compound; case; functional; remark; result
α-cristobalite SiO2(101) with a single-silanol surface concentration of 4.9 × 10¹⁴ cm⁻²; "reaction O-WF5* + H2S → O-WF4(SH)* + HF (co-reactant's ligand exchange; following O-H* + WF6 → O-WF5* + HF; the grafted W is bonded to one O of the surface), 1.63 nm² supercell"; rev-vdW-DF2//r²SCAN+rVV10; not checked against measurements; "E(pre-reaction complex) − E(surface) − E(gas-phase reactant) -0.39 eV; energy of the separated products relative to the separated reactants 0.59 eV; energy of reaction ΔEr at the most favourable site studied (reactants and products both separated) 0.48 eV; energy of the adsorbed products relative to the separated reactants, prior to desorption 0.15 eV; energy of desorption of the volatile reaction product 0.44 eV"
Ge(100)-(2×1), with one H on each dimer atom; etch step (*Ge)2(*GeH)GeBr + Br2(g) → (*Ge)2GeBr2 + *GeHBr (Br2 breaking the Ge-Ge dimer bond), 1.28 nm² cell; rev-vdW-DF2//r²SCAN+rVV10; not checked against measurements; "E_ads = E(surface + reactant) − E(surface) − E(reactant) -0.50 eV; ΔE (separated reactants → product) -2.09 eV"